Computed values

r2SCAN+U+rVV10 run on Sn5Zr5O14(1-11) slab (P1) finished: surface energy = 0.77 J/m2
DFT (r2SCAN) run on In3ScO6 (Ia-3) finished: bulk modulus = 170 GPa
r2SCAN+rVV10 run on BiInRb (P4/nmm) finished: formation energy = -0.38 eV/atom
hybrid DFT (HSE06) run on Al16BAs15S48 (Cm) finished: theoretical band gap = 1.92 eV
r2SCAN+D4 run on As4SeS2(11-23) slab (R-3m) (remark: perhaps lowered by a distortion) finished: surface energy = 0.36 J/m2
DFT (r2SCAN) run on RuAsTe (P2_1/c), elements: metals finished: energy of the cheapest swap of two unlike atoms = 0.60 eV
a search for hops corrected in HSE06 (with a learned potential, which alone relaxed some or all structures) run on zircon-type VGdO4, ion: H, by: interstitial, directions: 3 finished: migration barrier for interstitial H in all three directions, by HSE06 = 0.561 eV
DFT (r2SCAN) run on Al8SiO14 (Pmc2_1) finished: net magnetic moment = 0.00 μB/atom
hybrid DFT (HSE06) run on OsSb16Si16Te47 (P1) finished: theoretical band gap = 0.00 eV
DFT (r2SCAN) run on Ti2VPd (P42/mmc) finished: density = 6.85 g/cm³, energy above competing phases = 66 meV/atom, cohesive energy = 4.82 eV/atom, states at Fermi level = 1.09 per eV per atom
r2SCAN+rVV10 run on Mg3SeS2 (P-3m1) finished: volume = 18.4 Å³/atom
DFT (r2SCAN) run on Zn2Mg4Ca (Cmmm) finished: bulk modulus = 42 GPa
DD-RSH-CAM with spin-orbit coupling run on Cs3GeTe3 (C2/c) finished: theoretical band gap = 2.46 eV
PBE0 run on SnHfO4 (P2/c) (remark: without LO-TO splitting) finished: highest zone-center phonon frequency = 770 cm-1
DFT (r2SCAN) run on Cu3PbS4 (P3m1) finished: volume = 19.6 Å³/atom
DFT (r2SCAN) run on Sillén-type BiBaO2Br finished: density = 6.51 g/cm³, energy above competing phases = -70 meV/atom, cohesive energy = 4.41 eV/atom